First-principles data

BaSrF2Cl2 (Imma)
functional: GGA-PBE
lattice constant a: 6.081 Å
lattice constant b: 6.123 Å
lattice constant c: 14.37 Å
density: 4.146 g/cm³
mean distance to the nearest neighbour: 2.768 Å
shortest distance between two atoms: 2.518 Å

SrCaSTe (R3m)
functional: GGA-PBE
lattice constant a: 4.384 Å
lattice constant c: 21.72 Å

Ni6GeSi (P4/mmm)
functional: GGA-PBE
lattice constant a: 3.543 Å
lattice constant c: 7.086 Å

ZrTi3O8 (C222), Nb_Ti center (site 1 of 2), 1 in 9
functional: GGA-PBE
lattice constant a: 5.479 Å
lattice constant b: 10.01 Å
lattice constant c: 5.486 Å
mean distance from the doped site to its 6 nearest neighbours: 1.999 Å
change in volume per atom: 1.164 %

In2Ga2PSb3 (R3m)
functional: GGA-PBEsol
lattice constant a: 4.349 Å
lattice constant c: 42.74 Å

cubic SrF2
functional: r²SCAN
lattice constant a: 5.797 Å
measured: a = 5.78 Å

YCBr, 2D sheet
functional: GGA-PBEsol
lattice constant a: 3.725 Å
lattice constant b: 6.897 Å
mean distance to the nearest neighbour: 2.166 Å
height between the outermost atoms: 6.623 Å
mean distance from Br to its 3 nearest neighbours: 2.903 Å

C14 Laves phase TiFe2 (P63/mmc), Mo substituting for Fe (site 2 of 2), 4.17% Mo
functional: GGA-PBE
lattice constant a: 4.779 Å
lattice constant c: 7.786 Å
mean distance from the doped site to its 6 nearest neighbours: 2.452 Å
change in volume per atom: 1.081 %

BiSbSTe2 (C2/m)
functional: PBE+D3(BJ)
lattice constant a: 20.27 Å
lattice constant b: 4.188 Å
lattice constant c: 7.242 Å
density: 6.696 g/cm³
mean distance to the nearest neighbour: 2.867 Å
β of the conventional cell: 94.31 °

HfZr2N3 (I4/mmm)
functional: GGA-PBE
lattice constant a: 3.237 Å
lattice constant c: 13.74 Å

TiVO4 (I-4m2)
functional: GGA-PBEsol
lattice constant a: 3.754 Å
lattice constant c: 9.388 Å
density: 4.087 g/cm³
mean distance to the nearest neighbour: 1.915 Å
shortest distance between two atoms: 1.908 Å

Ga2NP (P3m1), S_P center, under -4.5% of biaxial strain in the (0001) plane, 11.1% S
functional: GGA-PBE
lattice constant a: 3.392 Å
lattice constant c: 6.034 Å
mean distance from the doped site to its 4 nearest neighbours: 2.339 Å
change in volume per atom: 0.036 %

LaB5C (P4mm), Si_C center, 1 in 4
functional: GGA-PBE
lattice constant a: 4.198 Å
lattice constant c: 4.108 Å
mean distance from the doped site to its 5 nearest neighbours: 1.934 Å
change in volume per atom: 5.593 %

TaMoSe3Te (P3m1), Sc_Mo center, 1 in 4
functional: rVV10
lattice constant a: 3.525 Å
lattice constant c: 13.29 Å
mean distance from the doped site to its 6 nearest neighbours: 2.772 Å
change in volume per atom: 2.017 %

Ca3WO6 (P21/c), Cl substituting for O (site 3 of 3), 8.33% Cl
functional: r²SCAN
lattice constant a: 5.778 Å
lattice constant b: 5.927 Å
lattice constant c: 9.842 Å
mean distance from the doped site to its nearest neighbour: 2.575 Å
change in volume per atom: 6.440 %

MgZn2O3 (P3m1), Ni_Zn center (site 1 of 4), 1 in 12
functional: GGA-PBEsol
lattice constant a: 3.257 Å
lattice constant c: 15.47 Å
mean distance from the doped site to its 4 nearest neighbours: 1.946 Å
change in volume per atom: -0.183 %